Simulation summary

Task: estimate the DFT (r2SCAN) result for melt-quenched amorphous Si18.2Al15.7Ca8.5O36.3N21.3 (remark: a learned potential made the glass).
Answer: static dielectric constant 8.95